DFT results

We ran r²SCAN+rVV10 on a C atom (in C4H11NSi; bonded to 2 H and N) of the adsorbed product of the step O-SiMe2(NMe2)* + H → O-SiMe2(NMeCH2)* + H2 (earlier: SiMe2(NMe2)2 binds at O-H and loses NMe2 as HNMe2) on OH-terminated α-cristobalite SiO<sub>2</sub>(101) bearing 4.9 single Si–OH groups per square nanometer (adsorption density 0.61 nm⁻²) (remark: the product may have lower forms) and found that its carbon–hydrogen bond length is 1.08 Å, its carbon–nitrogen bond length is 1.40 Å and its height z (z = 0 at the top heavy atom of the adsorbate-free surface) is 2.7 Å.